Calculated properties

At the r²SCAN level, InAs (space group F-43m) (in shear on (111) along [11-2], other stresses relaxed) shows a true shear stress (at 21% shear strain) of 3.12 GPa, a true shear stress (at 24.5% shear strain) of 3.37 GPa, a true shear stress (at 28% shear strain) of 3.56 GPa, a true shear stress (at 31.5% shear strain) of 3.72 GPa, a true shear stress (at 35% shear strain) of 3.81 GPa and a true shear stress (at 38.5% shear strain) of 3.81 GPa.